First-principles data

Ga4Al2P5Sb (space group No. 156), in the unit cell of Ga4Al2As5Sb; r²SCAN; ⟨dNN⟩: 2.462 Å; average P-site bond length (4 nearest neighbors): 2.465 Å